According to harmonic transition-state theory on r²SCAN+rVV10//rev-vdW-DF2, the reaction Ir(CH2CHCH2)3* + O* → Ir(CH2CHCH2)2* + CH2CH(CH2)O* on the Ir(100) surface (remark: the same calculation in rev-vdW-DF2 missed its lab check on barriers; only an estimate, as no saddle converged) has a log10 of the forward rate constant in s⁻¹ (200 °C, per site at unit coverages) of 8.3, a log10 of the forward rate constant in s⁻¹ (300 °C, per site at unit coverages) of 9.1, a log10 of the forward rate constant in s⁻¹ (400 °C, per site at unit coverages) of 9.6 and a log10 of the backward rate constant in s⁻¹ (300 °C, per site at unit coverages) of -26.8.